When solute Os atoms in cubic Mo (space group Im-3m, No. 229) is calculated with r2SCAN meta-GGA (remark: this method missed its lab check on differences between solutes), the activation energy for vacancy-mediated diffusion at equilibrium, referenced to the most stable site is 4.12 eV. We ran optB86b-vdW on r2SCAN geometries on solute Co atoms in cubic Au (space group Fm-3m, No. 225) (remark: the same calculation in r2SCAN missed its lab check on differences between solutes) and found that its activation energy for vacancy-mediated diffusion at equilibrium, referenced to the most stable site is 1.37 eV.